{"formula": "Cu8SeO3", "sg": "F-43m", "xc": "HSE", "remark": "doubtful: the cell and its end members may not have kept one structure", "E_mix (ref. Cu₂O and Cu₂Se, both Pn3̄m) [meV atom⁻¹]": 98.10}